{"formula": "Mg4ZnO5", "sg": "C2/c, No. 15", "xc": "r²SCAN+rVV10", "shear modulus G [GPa]": 123, "Young modulus [GPa]": 299}
{"formula": "SrSnSe2", "sg": "P21/c", "case": "(010) surface", "xc": "r²SCAN+rVV10", "VBM depth below vacuum [eV]": 4.10}
{"formula": "Sr4La12Ni16Sn29Sb3", "sg": "Cmm2, No. 35", "xc": "r²SCAN", "formation energy per atom [eV/atom]": -0.67}
{"formula": "Zr2TiSi", "sg": "P42/n", "case": "(110) surface", "xc": "r²SCAN", "workfunction [eV]": 3.31}
{"formula": "(210)-oriented Y3As2O surface", "sg": "P4/nmm, No. 129", "xc": "r²SCAN", "workfunction [eV]": 3.18}
{"formula": "PbLa2O4", "sg": "R-3m, No. 166", "xc": "r²SCAN+U", "formation energy per atom [eV/atom]": -2.99}
{"formula": "TaNb2Ge6", "sg": "C222, No. 21", "xc": "r²SCAN", "average volume per atom [Å3/atom]": 16.1}
{"formula": "CsGaSe2", "sg": "C2/c, No. 15", "xc": "r²SCAN", "m*e along the lightest axis [m0]": 0.46, "m*e along the heaviest axis [m0]": 7.57, "energy of the next band above the CBM at the same k-point, relative to the CBM [eV]": 0.90, "smallest splitting between the lowest and next conduction bands near the conduction band minimum [eV]": 0.44, "energy of the lowest opposite-spin conduction state above the conduction band minimum [eV]": 0.00, "lowest hole effective mass in any crystal direction [m0]": 1.42}